First-principles data

## Mn2NiCuO6 (R3, #146)
r2SCAN+U results
formation enthalpy: -1.53 eV per atom

## Tb3PbLiTe3 (Pm-3m, #221), temperature: 300, doping: 20
scattering in proportion to the density of states in r2SCAN with spin-orbit coupling results
thermopower at 300 K for electron doping of 10²⁰ cm⁻³ in the DOS scattering model: -30 μV/K
thermopower at p = 10²⁰ cm⁻³ and T = 300 K with a scattering rate proportional to the density of states: -16 μV/K